| Compound | Symmetry | Case | Method | Result |
|---|---|---|---|---|
| Ca7MgMo8O32 | I-4 | - | r2SCANh | crystal density 4.34 g/cc; signed distance to the hull of all other phases (positive above) 16 meV atom⁻¹ |
| PbBiO(PO4) | P-1 | - | DFT (r2SCAN) | crystal density 7.17 g/cc; signed distance to the hull of all other phases (positive above) -3 meV atom⁻¹; cohesion energy 4.76 eV/atom |
| Al32H | P-43m | no spin | DFT (r2SCAN) | crystal density 2.80 g/cc; cohesion energy 3.53 eV/atom; density of states at the Fermi energy 0.35 per eV per atom |
| dicadmium stannate | Pbam | - | DFT (r2SCAN) | crystal density 7.62 g/cc; signed distance to the hull of all other phases (positive above) -16 meV atom⁻¹; cohesion energy 3.94 eV/atom |
| Bi10Te3 | R-3m | - | r2SCAN+rVV10 | crystal density 8.94 g/cc; signed distance to the hull of all other phases (positive above) 6 meV atom⁻¹; cohesion energy 2.64 eV/atom; density of states at the Fermi energy 0.06 per eV per atom |
| ZrCoGa | Imma | - | DFT (r2SCAN) | crystal density 7.87 g/cc; signed distance to the hull of all other phases (positive above) 89 meV atom⁻¹; cohesion energy 4.86 eV/atom; density of states at the Fermi energy 0.71 per eV per atom |
| CaNiO3 | P63/mmc | - | r2SCAN+U | crystal density 4.47 g/cc; signed distance to the hull of all other phases (positive above) 82 meV atom⁻¹ |
| Ta24VW7 | Fmmm | - | DFT (r2SCAN) | crystal density 16.94 g/cc; signed distance to the hull of all other phases (positive above) 12 meV atom⁻¹; cohesion energy 7.91 eV/atom; density of states at the Fermi energy 0.89 per eV per atom |
| YRh3As | I4mm | - | DFT (r2SCAN) | crystal density 9.10 g/cc; signed distance to the hull of all other phases (positive above) 38 meV atom⁻¹; cohesion energy 5.43 eV/atom; density of states at the Fermi energy 0.46 per eV per atom |
| L12 MnNi3 | Pm-3m | - | r2SCAN+rVV10 | crystal density 8.68 g/cc; signed distance to the hull of all other phases (positive above) -35 meV atom⁻¹; cohesion energy 4.75 eV/atom; density of states at the Fermi energy 0.43 per eV per atom |
| Mn6AlGe | P4/mmm | - | DFT (r2SCAN) | crystal density 6.37 g/cc; signed distance to the hull of all other phases (positive above) 4 meV atom⁻¹; cohesion energy 3.52 eV/atom; density of states at the Fermi energy 0.47 per eV per atom |
| Ti4ZnN2 | Cmcm | - | DFT (r2SCAN) | crystal density 5.51 g/cc; signed distance to the hull of all other phases (positive above) 16 meV atom⁻¹; cohesion energy 5.54 eV/atom; density of states at the Fermi energy 0.34 per eV per atom |
| ordered AgIn0.5Ga0.5Se2 | I-4 | - | r2SCAN+rVV10 | crystal density 5.70 g/cc; signed distance to the hull of all other phases (positive above) 1 meV atom⁻¹; cohesion energy 3.35 eV/atom |
| Nb2Be3Si | Fmmm | - | DFT (r2SCAN) | crystal density 5.49 g/cc; signed distance to the hull of all other phases (positive above) 39 meV atom⁻¹; cohesion energy 5.27 eV/atom; density of states at the Fermi energy 0.20 per eV per atom |
| HfTa3Ga2 | Fmm2 | - | DFT (r2SCAN) | crystal density 13.75 g/cc; signed distance to the hull of all other phases (positive above) 20 meV atom⁻¹; density of states at the Fermi energy 0.51 per eV per atom |
| KInO2 | R-3m | - | r2SCAN+rVV10 | crystal density 5.40 g/cc; signed distance to the hull of all other phases (positive above) -136 meV atom⁻¹; cohesion energy 4.20 eV/atom |